Simulation summary

When Sr3HfNb2O9 (P4/mmm) is calculated with PBEsol, the computed energy gap is 0.00 eV.

When In₂PSb (R3m) (P = 3 GPa) is calculated with PBEsol, the computed energy gap is 0.00 eV.